Simulation summary

## YSc4Hf (Amm2)
SevenNet-l3i5 (machine-learned potential) results
bulk modulus: 57 GPa

## Co4PtNi15 (#123)
r2SCAN meta-GGA results
bulk modulus: 218 GPa

## InAl3As4 (#25)
DFT (PBEsol) results
bulk modulus: 68 GPa

## ZnWSe4 (#30)
PET-OMat-S (machine-learned potential) results
bulk modulus: 54 GPa

## Zr3CAs (Cmcm)
PET-OMAD-S (machine-learned potential) results
bulk modulus: 143 GPa

## Lu4C3 (#220)
DFT (PBEsol) results
bulk modulus: 104 GPa

## FePt4Pd (#123)
MACE-MPA-0 (machine-learned potential) results
bulk modulus: 230 GPa

## Co2AgAl (#156)
DFT (PBEsol) results
bulk modulus: 154 GPa

## K2Y2Si2SeS7 (P1)
MACE-MPA-0 (machine-learned potential) results
bulk modulus: 24 GPa

## TaIr3Si2 (#123)
DFT (PBEsol) results
bulk modulus: 290 GPa

## TaNbV10 (C2/m)
PET-OMAD-S (machine-learned potential) results
bulk modulus: 164 GPa

## ScAu2AgGa2 (#164)
DFT (PBEsol) results
bulk modulus: 115 GPa

## Ag2Au6InSb (#5)
DFT (PBEsol) results
bulk modulus: 129 GPa

## Mg2Sc3Ni2 (#65)
PET-OMat-S (machine-learned potential) results
bulk modulus: 56 GPa

## MgBeHg4S6 (#8)
r2SCAN meta-GGA results
bulk modulus: 63 GPa

## CrMn2Ni5 (#139)
MEAM (force field) results
bulk modulus: 176 GPa

## Cd4Pt4SiGe3 (#6)
PET-OMAD-S (machine-learned potential) results
remark: doubtful: it relaxed to a cell whose proportions differ from the given one's by over 8%
bulk modulus: 121 GPa

## CrGeO4 (#109)
MACE-MPA-0 (machine-learned potential) results
bulk modulus: 187 GPa

## rock-salt NbC
PET-OMat-S (machine-learned potential) results
bulk modulus: 283 GPa
lab value: bulk modulus 296 GPa

## Li2AlGaTeSe3 (#1)
PET-OMat-S (machine-learned potential) results
bulk modulus: 33 GPa

## RhNi5Cu6 (#10)
DFT (PBEsol) results
bulk modulus: 202 GPa

## Co5Pd2Ni (#160)
PET-OMat-S (machine-learned potential) results
bulk modulus: 185 GPa

## Y2ScAu (#44)
PET-OMAD-S (machine-learned potential) results
bulk modulus: 58 GPa

## RhCoCu2Al6 (#156)
DFT (PBEsol) results
bulk modulus: 131 GPa